Calculated properties

At the r2SCAN ΔSCF on r2SCAN+rVV10 geometries level, an Al atom (in C3H8AlO2; bonded to 2 O, and to 2 O of the surface) of the adsorbed product of the step O-AlMe(OiPr)* + H2O → O-Al(OH)(OiPr)* + CH4 (earlier: AlMe2(OiPr) monomer binds at O-H and loses Me as CH4) on hydroxylated hexagonal La2O3(0001) with a surface OH concentration of 10.0 × 10¹⁴ cm⁻² (adsorbed at an areal density of 0.83/nm²) (remark: not checked against measurements; one of several forms of this termination; the surface is metastable, as it has a lower form; the product may have lower forms) shows an initial-state part of the Al 2p3/2 shift (relative to Al bonded to O and 2 C in gaseous AlMe2(OiPr)) of -1.22 eV.